First-principles data

* Na3GaI4 (space group I4/mmm): r²SCAN+SOC electron effective mass 0.31 m_e
* Ag2HfS2Te (space group C2/m): r2SCAN electron effective mass 0.88 m_e
* Sr2HfSnO6 (space group I4/m): PBEsol electron effective mass 0.38 m_e
* PbCd3SSe3 (space group Pmm2): BLYP electron effective mass 0.61 m_e
* CaMg2S3 (space group P-3m1): PBEsol+D3 electron effective mass 0.47 m_e
* Sc2S3 (space group P-3m1), 2D form, layer count 3: rev-vdW-DF2 electron effective mass 0.80 m_e
* Mg2Al2S3Te2 (space group P-3m1): r²SCAN+rVV10 electron effective mass 0.34 m_e
* CsAsF4 (space group C2): r2SCAN electron effective mass 1.35 m_e
* Ta2Ir2AlSb (space group I-42d): r²SCAN+D3(BJ)-ATM (remark: doubtful) electron effective mass 0.29 m_e
* GeBi2S4 (space group R-3m), 2D form, 1L: r²SCAN+rVV10 electron effective mass 0.17 m_e
* Mn2SnF6 (space group P-31m): r2SCAN electron effective mass 0.63 m_e
* KPbF2Br (space group Cmcm): HSE06 electron effective mass 0.92 m_e
* SnAt2 (space group P6_3mc), 2D form, layer count 3: N12-SX electron effective mass 0.18 m_e
* Cs2LiAgBr2Cl2 (space group Pmm2): r²SCAN+D3(BJ) electron effective mass 0.39 m_e
* TiMnRhGe (space group F-43m): r2SCAN electron effective mass 3.03 m_e
* Al4Se3S3 (space group Cm): LDA electron effective mass 0.50 m_e